compound; space group; case; functional; remark; formation energy ΔEf with the Fermi level at the center of the bandgap [eV]
KErO2 (potassium erbium oxide); R-3m, #166; Co at the Er position, in the growth that favours it most; r²SCAN with HSE06 band edges; further charges may be stable; 1.06
Cu2P7; C2/m; S on P's site, site 8j at 0.12 0.34 0.17, in the growth that favours it most; r²SCAN with HSE06 band edges; -; 0.92